Y0.875Gd0.125TiO3 [Pnma, no. 62], random substitutional alloy
functional: r²SCAN+U
V/N: 11.7 Å³ per atom